reaction Mo(CH2CHCH2)Cp(CO)2* → MoCp(CO)2* + CH2CHCH2* on Mo(321) precovered with 1.8 CH2CHCH2 per nm², 1.67 nm² cell
functional: optB88-vdW//rev-vdW-DF2
remark: the same calculation in rev-vdW-DF2 missed its lab check on clean surfaces' barriers; the barrier may be far too high, as the path may not begin at the reactant's lowest pose; the layer rearranges into a higher form than its reference, and a lower one may exist; the search may have missed a lower arrangement of the layer; the clean surface was searched harder than the layer; the saddle is mainly another motion than the bond's breaking; the clean surface's value is doubtful; it binds differently on the clean surface
ETS(covered) − ETS(clean), both relative to the gas phase: 0.90 eV

reaction Ru(C2H5)Cp(CO)2* → Ru(cyclo[CCHCHCHCH])(C2H5)(CO)2* + H* on Ru(10-15) precovered with 11.8 H per nm², 1.69 nm² cell
functional: r²SCAN+rVV10//rev-vdW-DF2
remark: the same calculation in rev-vdW-DF2 missed its lab check on clean surfaces' barriers; only an estimate, as no saddle converged; it binds differently on the clean surface
ETS(covered) − ETS(clean), both relative to the gas phase: 1.66 eV

dissociation of adsorbed (CH3)2NNH2 into adsorbed CH3N(CH2)NH2 and H on NH-precovered Ir(111) (7.8 NH per nm²), 1.03 nm² cell
functional: rev-vdW-DF2
remark: this method missed its lab check on clean surfaces' barriers; the layer has a lower arrangement that the search missed; it binds differently on the clean surface
ETS(covered) − ETS(clean), both relative to the gas phase: 1.77 eV

the reaction H2O2* → 2 OH* on Rh(111) precovered with 2.5 Me-amd per nm², 1.57 nm² cell, Me-amd: N,N'-dimethylacetamidinate
functional: RPBE//rev-vdW-DF2
remark: the clean surface's value is doubtful; the clean surface's cell may differ in width
ETS(covered) − ETS(clean), both relative to the gas phase: 0.06 eV

surface step Si3H8* + Cl* → SiH3SiH2SiH2* + HCl* on the Si-terminated (112) surface of tetragonal WSi2 with 8.0 pre-adsorbed Cl per nm², 1.24 nm² cell
functional: rev-vdW-DF2
remark: this method missed its lab check on clean surfaces' barriers; the layer has a lower arrangement that the search missed; the barrier may be too high, as the path starts above the reactants' lowest state; the surface itself rearranges; the layer rearranges into a higher form than its reference, and a lower one may exist; may include a further rebuilding of the surface
ETS(covered) − ETS(clean), both relative to the gas phase: 1.48 eV

reaction SiH2Cl2* → SiH2Cl* + Cl* on Si-terminated C54-TiSi2(111) precovered with 3.9 (Cp) per nm², 1.82 nm² cell
functional: optB88-vdW//rev-vdW-DF2
remark: the same calculation in rev-vdW-DF2 missed its lab check on clean surfaces' barriers; the layer has a lower arrangement that the search missed; the barrier may be too high, as the path starts above the reactants' lowest state; only an estimate, as no saddle converged; it binds differently on the clean surface; the clean surface's cell may differ in width; the clean surface's value is doubtful; further bonds break past the saddle
ETS(covered) − ETS(clean), both relative to the gas phase: 0.92 eV

the reaction Si3H8* → SiH3SiHSiH3* + H* on Co/Si-terminated CoSi(100) precovered with 3.2 Me-amd per nm², 1.56 nm² cell, Me-amd: N,N'-dimethylacetamidinate
functional: r²SCAN+rVV10//rev-vdW-DF2
remark: the same calculation in rev-vdW-DF2 missed its lab check on clean surfaces' barriers; the layer has a lower arrangement that the search missed; the barrier may be far too high, as the path may not begin at the reactant's lowest pose; the slab's lower magnetic state isn't used; the clean surface's cell may differ in width; the clean surface's value is doubtful
ETS(covered) − ETS(clean), both relative to the gas phase: 3.39 eV

reaction Ru(tmm)(CO)3* → Ru(CH2C(CH)CH2)(CO)3* + H* on Al-terminated RuAl(100) precovered with 14.9 Al per nm², 1.61 nm² cell, tmm: trimethylenemethane
functional: RPBE//rev-vdW-DF2
remark: the surface itself rearranges; the layer is metastable; a lower path, on which other bonds change too, may exist; it binds differently on the clean surface
ETS(covered) − ETS(clean), both relative to the gas phase: 0.01 eV

the reaction Ni(CH2CHCH2)2* → Ni(CH2CHCH2)(CH2CHCH)* + H* on Si-terminated NiSi2(111) precovered with 7.8 Cl per nm², 1.15 nm² cell
functional: r²SCAN+rVV10//rev-vdW-DF2
remark: the same calculation in rev-vdW-DF2 missed its lab check on clean surfaces' barriers; the surface itself rearranges; the layer rearranges into a higher form than its reference, and a lower one may exist; it binds differently on the clean surface
ETS(covered) − ETS(clean), both relative to the gas phase: 3.40 eV

reaction TiI4* + Al* → TiI3* + AlI* on Al-terminated γ-TiAl(110) precovered with 17.5 Al per nm², 1.37 nm² cell
functional: rev-vdW-DF2
remark: this method missed its lab check on clean surfaces' barriers; it binds differently on the clean surface; the clean surface's value is doubtful
ETS(covered) − ETS(clean), both relative to the gas phase: -1.08 eV